Computed values

According to LAK on r2SCAN geometries, an In atom (bonded to 6 O; 3.64 Å from the defect) at an O vacancy with one H 2.6 Å away (charge -1; as H on metal; the missing O was bonded to 3 In and 1 Ga; the metals nearest to the vacant site are In at 1.7 Å, Ga at 2.2 Å, In at 2.2 Å, Ga at 2.5 Å and Ga at 3.5 Å) in amorphous oxide of In and Ga in the atomic ratio 2:1 (remark: such values missed their lab check, which had only other elements; a learned potential made the glass; metals trap two of the electrons, and in HSE06 such forms are almost never as stable as charge +1) has a ¹¹⁵In NQCC (C_Q) of -79 MHz.
According to LAK on r2SCAN geometries, an In atom (bonded to 6 O at 2.16 to 2.33 Å) in amorphous oxide of In and Zn in the atomic ratio 2:1 (pristine structure from quench run 3) (remark: such values missed their lab check, which had only other elements; a learned potential made the glass; the sign means little, as η is near 1) has a ¹¹⁵In NQCC (C_Q) of 134 MHz.
According to LAK on r2SCAN geometries, an In atom (bonded to 6 O at 2.08 to 2.31 Å) in In-Ga-Zn oxide (amorphous, 3:2:1 metal atomic ratio) (pristine structure from quench run 5) (remark: such values missed their lab check, which had only other elements; a learned potential made the glass) has a ¹¹⁵In NQCC (C_Q) of 229 MHz.